First-principles data

nitrogen vacancy near the Al2SiO5/GaN(0001) interface, interface 2: N-polar GaN(000-1) against Al2SiO5, site 6.1 Å into GaN with 4 Ga neighbours by HSE06 (remark: one site in one model; one charge is only metastable; this method missed its lab check) -> defect transition level (+1/0) above E_V of GaN 3.39 eV, trap depth below the GaN conduction band edge, +1/0 transition -0.18 eV, (+1/0) charge transition level above the VBM of amorphous Al2SiO5 4.34 eV, E_C − E_t (+1/0, a-Al2SiO5) 1.38 eV, defect transition level (+1/-1) above E_V of GaN 3.30 eV, trap depth below the GaN conduction band edge, +1/-1 transition -0.09 eV
substitutional F on the N site near the interface of Si3N4 on the polar faces of GaN, in the GaN, 1.2 Å away from interface 1 with Si3N4, gallium face (0001) by TASK (remark: one site in one model; a metastable level in HSE06; the same calculation in HSE06 missed its lab check) -> defect transition level (+2/+1) above E_V of GaN 2.72 eV, defect transition level (+1/0) above E_V of GaN 1.96 eV